formula & symmetry & case & theory & remark & result \\
\hline
clean Ta(110) & - & N atom (in H3NSi3; bonded to 3 Si, and to 2 Ta of the surface) of reacted trisilylamine (split into H3NSi3 (on Ta) and 6 × H (on Ta)), adsorbate coverage of 0.81 per nm² & PBEsol ΔSCF on r2SCAN+rVV10 geometries & not checked against measurements; other products may be lower & N 1s BE shift from N with 3 bonded Si neighbors in SiH$_3$(NSi$_2$H$_6$) vapor (WF of the adsorbate-free surface added) -1.06 eV \\
Ru(0001) slab with an ordered (2×2) overlayer of O adatoms in threefold hcp positions (¼ monolayer) & - & N atom (bonded to 2 C and Zr; one of 2 alike) of intact adsorbed ZrCp(NMe2)3, adsorbate coverage of 0.99 per nm² & r2SCAN ΔSCF on r2SCAN+rVV10 geometries & not checked against measurements; the hole is probably overscreened in this small cell & core-level N 1s binding-energy shift (relative to N bonded to 2 C and Zr in gaseous ZrCp(NMe2)3, a mean over 3 such atoms, after adding the adsorbate-free surface's work function) 0.05 eV; final-state (screening) part of the N 1s shift (relative to N bonded to 2 C and Zr in gaseous ZrCp(NMe2)3, a mean over 3 such atoms, after adding the adsorbate-free surface's work function) -1.48 eV \\
(0001) GaN capped with Al$_2$O$_3$ & - & N atom (bonded to 3 Ga at 1.84 to 1.85 Å; 2.2 Å from the defect's centre; 3.5 Å into the GaN from the interface at the N face (000-1) of GaN) at a Ga vacancy (charge -3; 4.2 Å into the GaN from the interface at the N face (000-1) of GaN) in a stack & r2SCAN ΔSCF on HSE06 geometries & atoms' shifts narrowly missed their lab check; one small model of the interface; the glass has partly ordered & N 1s binding energy shift referenced to the average in the interior of defect-free GaN -2.46 eV \\
fluorinated w-ZnO(10-10), 11.9 F nm⁻² & - & N atom (bonded to 2 H and C, and to Zn of the surface; donating an H bond to F) of intact adsorbed aniline, adsorbate coverage of 0.75 per nm² & r2SCAN ΔSCF on r2SCAN+rVV10 geometries & not checked against measurements; the surface is metastable, as it has a lower form; a bond of the surface opens & N 1s XPS chemical shift vs. N bonded to 2 H and C in gas-phase aniline (C6H5NH2) 1.84 eV; initial-state part of the N 1s shift (relative to N bonded to 2 H and C in gaseous aniline) 3.03 eV; final-state (screening) part of the N 1s shift (relative to N bonded to 2 H and C in gaseous aniline) -1.19 eV \\
h-BN & P63/mmc & Mg on B's site next to a vacancy of N, at the measured lattice, charge -2, atom: N with 2 B at 1.38 Å and 1 Mg at 1.92 Å, 1.9 Å from the defect & PBEsol ΔSCF on r2SCAN geometries & such values missed their lab check & N 1s core-level shift (CLS) referenced to the ideal bulk crystal -3.89 eV \\
Si(100)-(2×1):H,OH with one of each on every dimer and all OH along the same edge of the row & - & N atom (in a molecule with no bond to the surface; bonded to H, C and N; donating an H bond to O) of intact adsorbed 1,2,4-triazole, adsorbate coverage of 0.85 per nm² & PBEsol ΔSCF on r2SCAN+rVV10 geometries & not checked against measurements; the surface is metastable, as it has a lower form & core-level N 1s binding-energy shift (relative to N bonded to H, C and N in gaseous triazole) -1.77 eV \\
bare (101) surface of anatase TiO$_2$ & - & N atom (bonded to 2 H and N; donating 2 H bonds to O) of intact adsorbed N2H4, adsorbate coverage of 0.86 per nm² & PBEsol ΔSCF on r2SCAN+rVV10 geometries & not checked against measurements & N 1s XPS chemical shift referenced to the N atom bonded to N and 2 H in the free N$_2$H$_4$ molecule -0.97 eV \\
H–Ge(100)(2×1) with one Ge–H bond per dimer atom & - & N atom (in C6H18N3Ti; bonded to 2 C and Ti; one of 3 alike) of the adsorbed product of the step Ge-H* + Ti(NMe2)4 → Ge-Ti(NMe2)3* + HNMe2, adsorbate coverage of 0.78 per nm² & PBEsol ΔSCF on r2SCAN+rVV10 geometries & not checked against measurements; the product may have lower forms & N 1s BE shift (ref. N bonded to 2 C and Ti in TDMAT gas) 0.05 eV \\
cubic Sc$_2$O$_3$ & Ia-3 & complex of a F substitutional on O and a N substitutional on O ($\mathrm{F_{O}}$–$\mathrm{N_{O}}$), charge 0, atom: N with 4 Sc at 2.03 to 2.10 Å, part of the defect & r2SCAN ΔSCF & such values missed their lab check & N 1s binding energy minus that of nitrogen substituting for oxygen in charge state -1 0.35 eV; initial-state component of the N 1s XPS chemical shift, referenced to nitrogen substituting for oxygen in the -1 charge state 0.34 eV; N 1s XPS shift due to final-state effects (referenced to nitrogen substituting for oxygen in the -1 charge state) 0.01 eV \\
clean Ir(111) & - & N atom (bonded to C and W) of intact adsorbed W(NtBu)2(NMe2)2, adsorbate coverage of 0.63 per nm² & PBEsol ΔSCF on r2SCAN+rVV10 geometries & not checked against measurements; a charge-transfer final state, so the main line may lie higher & core-level N 1s binding-energy shift (relative to N bonded to C and W in gaseous W(NtBu)2(NMe2)2, after adding the adsorbate-free surface's work function) 0.27 eV \\
Al$_{0.25}$Ga$_{0.75}$N capped with SiO$_2$ on its polar surfaces & - & N atom (bonded to 1 Al at 1.90 Å and 3 Ga at 1.95 to 1.97 Å; 3.9 Å from the defect's centre; 5.9 Å into the Al0.25Ga0.75N from the interface at the N face (000-1) of Al0.25Ga0.75N) at interstitial H (charge -1; 4.5 Å into the Al0.25Ga0.75N from the interface at the N face (000-1) of Al0.25Ga0.75N) in a stack & HSE06 ΔSCF & atoms' shifts narrowly missed their lab check; one small model of the interface & E$_B$(N 1s, with defect) − E$_B$(N 1s, same atom without defect) -0.31 eV \\
amorphous SiO$_2$ with 4.1 OH groups/nm² & - & N atom (bonded to O and Si of the surface; accepting an H bond from O) of adsorbed atomic N, adsorbate coverage of 0.69 per nm² & PBEsol ΔSCF on r2SCAN+rVV10 geometries & not checked against measurements; one small patch, and a learned potential made the glass; the surface is metastable, as it has a lower form; a bond of the surface opens; less sure, as electrons probably drifted into a level that the hole pulls down; about the mean of a spin-split line & E$_B$(N 1s) − E$_B$(N 1s of N bonded to 3 H in gas-phase NH$_3$) 0.07 eV \\
GaN & - & complex of an In substitutional on Ga and H in an interstitial position ($\mathrm{In_{Ga}}$–$\mathrm{H_{i}}$), charge +1, atom: N with 1 H at 1.03 Å, 3 Ga at 2.04 to 2.05 Å and 1 In at 2.23 Å, 1.0 Å from the defect & r2SCAN ΔSCF & such values missed their lab check & N 1s core-level shift (CLS) referenced to the ideal bulk crystal 1.54 eV; initial-state N 1s binding-energy shift with respect to the pristine crystal 1.29 eV; final-state contribution to the N 1s core-level shift relative to the perfect crystal 0.25 eV \\
hydroxylated monoclinic HfO2(-111), with 2.3 terminal OH, 2.3 bridging OH and 2.3 H2O per nm² & - & N atom (in C12H33HfN4; bonded to H, 2 C and Hf) of reacted Hf(NEtMe)4 (turned into C12H33HfN4 (with H from the slab, on Hf and O)), coverage 0.76 per nm² & HSE06 ΔSCF on r2SCAN+rVV10 geometries & not checked against measurements; other products may be lower & N 1s BE shift with respect to N attached to 2 C and one Hf in gas-phase tetrakis(ethylmethylamino)hafnium 1.91 eV \\
bare Cu(111) & - & N atom (bonded to 3 C, and to Cu of the surface) of intact adsorbed (3-dimethylaminopropyl)dimethylindium, coverage 1.14 per nm² & PBEsol ΔSCF on r2SCAN+rVV10 geometries & not checked against measurements; partly dissociated, with a bond stretched by over 18%; at best metastable, as a reacted form is lower & core-level N 1s binding-energy shift (relative to N bonded to 3 C and In in gaseous InMe2(dmp), after adding the adsorbate-free surface's work function) -1.07 eV \\
bare (010)-oriented β-Ga$_2$O$_3$ surface & - & N atom (in H8NSi3; bonded to 3 Si, and to Ga of the surface) of reacted trisilylamine (split into H8NSi3 (on Ga and O) and H (on Ga)), adsorbate coverage of 0.73 per nm² & r2SCAN ΔSCF on r2SCAN+rVV10 geometries & not checked against measurements; the surface is metastable, as it has a lower form; other products may be lower & E$_B$(N 1s) − E$_B$(N 1s of N bonded to 3 Si in gas-phase SiH$_3$(NSi$_2$H$_6$)) 1.12 eV; N 1s binding-energy shift excluding final-state relaxation, relative to N coordinated to 3 Si in gaseous SiH$_3$(NSi$_2$H$_6$) 2.57 eV; electronic relaxation part of the nitrogen 1s XPS shift, referenced to N attached to 3 Si in SiH$_3$(NSi$_2$H$_6$) vapour -1.45 eV \\
pristine InP (110) facet & - & N atom (bonded to P and 3 In of the surface) of reacted NF3 (split into N (on In and P), 2 × F (on P) and F (on In)), adsorbate coverage of 0.68 per nm² & HSE06 ΔSCF on r2SCAN+rVV10 geometries & not checked against measurements; other products may be lower & E$_B$(N 1s) − E$_B$(N 1s of N bonded to 3 F in gas-phase NF$_3$) -12.39 eV \\
monoclinic HfO2(010) between TiN(001) electrodes & - & N atom (bonded to 1 N at 1.40 Å and 4 Ti at 1.99 to 2.15 Å; 2.4 Å from the defect's centre; 0.4 Å into the electrode from the electrode's outer plane) at interstitial F (2.3 Å into the electrode from the electrode's outer plane) in a stack & LAK ΔSCF on r2SCAN geometries & atoms' shifts narrowly missed their lab check; one small model of the interface; the stack has a lower, rebuilt form; includes a wider rearrangement of the stack; atoms move off their sites & E$_B$(N 1s, with defect) − E$_B$(N 1s, same atom without defect) 0.99 eV \\
Si$_3$N$_4$-on-silicon system with (111) substrate orientation & - & N atom (bonded to 1 H at 1.01 Å and 2 Si at 1.68 to 1.72 Å; 3.2 Å from the defect's centre; 5.0 Å into the amorphous Si3N4 from the other interface) at an N vacancy (charge +1; 4.2 Å into the amorphous Si3N4 from the interface) in a stack & HSE06 ΔSCF & atoms' shifts narrowly missed their lab check; one small model of the interface; atoms move off their sites & E$_B$(N 1s, with defect) − E$_B$(N 1s, same atom without defect) -1.57 eV \\
bare CoSi2(111), ending in a Si-Co-Si trilayer & - & N atom (bonded to H, N and C) of intact adsorbed benzotriazole, coverage 0.91 per nm² & PBEsol ΔSCF on r2SCAN+rVV10 geometries & not checked against measurements & core-level N 1s binding-energy shift (relative to N bonded to H, C and N in gaseous benzotriazole, after adding the adsorbate-free surface's work function) -0.53 eV \\
Al2O3 on Al0.25Ga0.75N(0001) & - & N atom (bonded to 1 Al at 1.90 Å and 3 Ga at 1.96 to 1.97 Å; 3.5 Å from the defect's centre; 3.5 Å into the Al0.25Ga0.75N from the interface at the N face (000-1) of Al0.25Ga0.75N) at an N dangling bond (backed by three Ga) with S in place of the N (charge 0; 0.5 Å into the Al0.25Ga0.75N from the interface at the N face (000-1) of Al0.25Ga0.75N) in a stack & HSE06 ΔSCF & atoms' shifts narrowly missed their lab check; one small model of the interface; the glass has partly ordered & E$_B$(N 1s, with defect) − E$_B$(N 1s, same atom without defect) 0.09 eV \\
bare Al(111) & - & N atom (bonded to 2 C, and to Al of the surface; one of 2 alike) of intact adsorbed Sn(NMe2)4, coverage 0.91 per nm² & RPBE ΔSCF on r2SCAN+rVV10 geometries & not checked against measurements; partly dissociated, with a bond stretched by over 18%; at best metastable, as a reacted form is lower & vacuum-referenced N 1s binding-energy shift (using the adsorbate-free surface work function) relative to N bonded to 2 C and Sn in gaseous Sn(NMe2)4 -1.36 eV \\
W(110), with half a layer of O in threefold hollows (2×1) & - & N atom (in H3N2; bonded to 2 H and N, and to W of the surface) of the adsorbed product of the step N2H4 → NHNH2* + H* (N2H4 dissociates at a bond to H), coverage 0.88 per nm² & PBEsol ΔSCF on r2SCAN+rVV10 geometries & not checked against measurements; the product may have lower forms & N 1s binding energy shift with respect to N bound to 2 H and another N in gaseous N$_2$H$_4$ (adsorbate-free surface's work function added) -0.02 eV \\
GaN capped with SiO$_2$ on its polar surfaces & - & N atom (bonded to 4 Ga at 1.93 to 1.97 Å; 3.9 Å from the defect's centre; 1.4 Å into the GaN from the interface at the Ga face (0001) of GaN) at an O vacancy with added 2 F (charge 0; 0.9 Å into the amorphous SiO2 from the interface at the Ga face (0001) of GaN) in a stack & PBEsol ΔSCF on HSE06 geometries & atoms' shifts narrowly missed their lab check; one small model of the interface & E$_B$(N 1s, with defect) − E$_B$(N 1s, same atom without defect) -0.27 eV; N 1s ΔBE, initial-state part (with defect minus without, same atom) -0.45 eV; final-state contribution to the N 1s core-level shift relative to the same atom without the defect 0.18 eV \\